r2SCAN predicts that MnFe2Ru [I4/mmm] has a Debye temperature derived from elastic moduli of 584.4 K.

LDA gives tetragonal Al3BN2P2 [#115] a Debye temperature derived from elastic moduli of 819.8 K.

LDA gives tetragonal Al2AsIn2Sb3 [#115] a Debye temperature derived from elastic moduli of 248.4 K.

MACE-MPA-0 (machine-learned potential) gives monoclinic Al2As2GaInSb2 [#8] a Debye temperature derived from elastic moduli of 233.7 K.

PBEsol predicts that tetragonal CdHgMg2Te4 [#82] has a Debye temperature derived from elastic moduli of 158.9 K.

MACE-MPA-0 (machine-learned potential) gives rhombohedral H3LiZn [#167] a Debye temperature derived from elastic moduli of 424.8 K.

PBEsol gives trigonal As2Cs3Na2Rb [#156] a Debye temperature derived from elastic moduli of 138.5 K.

PET-OMAD-S (machine-learned potential) predicts that M'-LuTaO4 [P2/c] has a Debye temperature derived from elastic moduli of 346.6 K.

PBEsol predicts that KLaSeTe [R3m] has a Debye temperature derived from elastic moduli of 198.9 K.

PBEsol predicts that rhombohedral LiTe2Y [#166] has a Debye temperature derived from elastic moduli of 222.9 K.

PBEsol gives orthorhombic CaGe6Pt2Sr [#38] a Debye temperature derived from elastic moduli of 248.1 K.

PBEsol predicts that Ga3AlN3Sb [Amm2] has a Debye temperature derived from elastic moduli of 414.4 K.

optB88-vdW gives Au2SnSb [R-3m] a Debye temperature derived from elastic moduli of 138.6 K.

B3LYP predicts that orthorhombic B2O4Sr [#66] has a Debye temperature derived from elastic moduli of 573.4 K.

HSE06 predicts that orthorhombic Al3Ti2W [#65] has a Debye temperature derived from elastic moduli of 431.9 K.

PBEsol gives orthorhombic Si3Ti2 [#43] a Debye temperature derived from elastic moduli of 544.1 K.

SevenNet-l3i5 (machine-learned potential) gives triclinic As3Mn2P5 [#1] a Debye temperature derived from elastic moduli of 366.8 K.

PBEsol gives tetragonal NiRhZn2 [#123] a Debye temperature derived from elastic moduli of 407.2 K.

PBEsol predicts that ScHfTi2C4 [P2/m] has a Debye temperature derived from elastic moduli of 704.4 K.

HSE06 gives hexagonal AuPY [#187] a Debye temperature derived from elastic moduli of 281.6 K.

PET-OMAD-S (machine-learned potential) predicts that rhombohedral KO3Ta [#148] has a Debye temperature derived from elastic moduli of 315.7 K. In experiments on KO3Ta (cubic perovskite, Pm-3m), the Debye temperature is 594 K (from elastic constants, low-temperature limit).

PBEsol gives rhombohedral GaLiTe2 [#166] a Debye temperature derived from elastic moduli of 215.9 K.

PBEsol predicts that orthorhombic Ge3N2O3 [#63] has a Debye temperature derived from elastic moduli of 606.3 K.

PBEsol predicts that tetragonal BrCl5Cs2Si [#107] has a Debye temperature derived from elastic moduli of 143.4 K.

PBEsol gives orthorhombic SiV5 [#65] a Debye temperature derived from elastic moduli of 460.1 K.

PBEsol predicts that CdMgSSe [P-4m2] has a Debye temperature derived from elastic moduli of 227.7 K.

PBEsol predicts that orthorhombic AgBiRb2 [#63] has a Debye temperature derived from elastic moduli of 112.6 K.

PBEsol gives rhombohedral N2TiY [#166] a Debye temperature derived from elastic moduli of 753.1 K.

PBEsol predicts that tetragonal MgSe4Zn3 [#115] has a Debye temperature derived from elastic moduli of 260.4 K.

rev-vdW-DF2 gives tetragonal CGe2Sn3 [#119] a Debye temperature derived from elastic moduli of 267.1 K.

HSE06 predicts that hexagonal GeNiTi [#189] has a Debye temperature derived from elastic moduli of 476.3 K.

PBEsol gives orthorhombic C4NbW3 [#38] a Debye temperature derived from elastic moduli of 629.2 K.